Si(001) channel with La-doped HfO₂/SiO₂ as gate dielectric, mean line of the regular Si atoms inside the amorphous SiO2 on the channel's upper face in a stack by HSE06 ΔSCF (remark: one small model of the interface; includes this model's interface dipole) → E_B(Si 2p) relative to E_VBM(Si), calibrated to one measured peak 102.93 eV
(110)Si/SiO₂ structure, mean line of the regular Si atoms inside the Si in a stack by HSE06 ΔSCF (remark: one small model of the interface) → E_B(Si 2p) relative to E_VBM(Si), calibrated to one measured peak 99.14 eV
Ru(0001)/a-SiO₂/Ru(0001) MIM structure with 1.1 added oxygen atoms per nm², Si atom (bonded to 4 O at 1.63 to 1.64 Å; 5.4 Å into the amorphous SiO2 from the electrode's outer plane) in a stack by LAK ΔSCF on r²SCAN geometries (remark: atoms' shifts narrowly missed their lab check; one small model of the interface; the oxide's binding energies are probably too high) → Si 2p binding energy relative to the Fermi level, calibrated to one measured line 104.15 eV
Mo(110)/a-SiO₂/Mo(110) MIM structure with 1.8 added oxygen atoms per nm², Si atom (bonded to 2 O at 1.66 to 1.70 Å and 3 Mo at 2.63 to 2.80 Å; 3.3 Å from the defect's centre; 2.4 Å into the amorphous SiO2 from the electrode's outer plane) at Cl on O's site (2.0 Å into the amorphous SiO2 from the electrode's outer plane) in a stack by LAK ΔSCF on r²SCAN geometries (remark: atoms' shifts narrowly missed their lab check; one small model of the interface; the stack has a lower, rebuilt form; includes a wider rearrangement of the stack; atoms move off their sites; the oxide's binding energies are probably too high) → Si 2p binding energy relative to the Fermi level, calibrated to one measured line 100.64 eV